orthorhombic Ag3InTe4Tl2 (Pmc21, no. 26) was studied in r²SCAN+rVV10, where its mass density equals 7.62 g/cm^3, its formation energy ΔE_cp relative to the most competing phases equals 41 meV per atom and its E_coh per atom equals 2.94 eV/atom.

Within an optimally tuned hybrid (PBE-based), orthorhombic NbO4Rh (Cmm2, no. 35) is found to have a tuned SR EXX fraction of 15.6 % and a Wannier spread Ω of the orbital used for tuning of 1.14 Å².

Measurements on V3O5 (monoclinic, high-temperature, C2/c) find a Curie-Weiss temperature of -256 K (above the 430 K transition). Within r²SCAN+U fit to orders, monoclinic trivanadium pentoxide (Cc, no. 9) (transition: Néel) is found to have a MFA antiferromagnetic transition temperature T_N by energy-mapping analysis of 274 K, a Curie-Weiss temperature from energy mapping of 120 K, a magnon bandwidth from energy mapping of 136 meV and a magnon velocity v_m by energy-mapping analysis of 3.8 km/s.

hexagonal AuBa2N (P63/mmc, no. 194) was studied in r²SCAN+rVV10, where its net magnetization equals 0.0 Bohr magnetons per atom.

tetragonal CrFeO6W (P-421m, no. 113) was studied in PBE+U, where its highest magnetic moment on any atom equals 3.89 Bohr magnetons, its magnetisation μ_0M equals 0.00 T and its energy of the lowest non-ferromagnetic order relative to the ferromagnetic state equals -71 meV per magnetic atom.

Within r²SCAN+U, monoclinic AlCrLi2O4 (P2/c, no. 13) is found to have a heat of formation of -2.7 eV/atom.

Within r²SCAN+rVV10, Cs7Au5O2 (Immm) is found to have a shear elastic modulus of 9 GPa and a Young's modulus of elasticity of 24 GPa.

In experiments on MnFe2O4 (spinel, Fd-3m), the ordered moment is 4.6 μB (for Mn, 4.2 K, tetrahedral A site, neutron diffraction) and the saturation magnetisation is 0.503 T (293 K). Within PBE+U, orthorhombic Mn ferrite (Imma, no. 74) is found to have a highest magnetic moment on any atom of 4.12 Bohr magnetons, a magnetisation μ_0M of 0.73 T and an energy of the lowest non-ferromagnetic order relative to the ferromagnetic state of -296 meV per magnetic atom.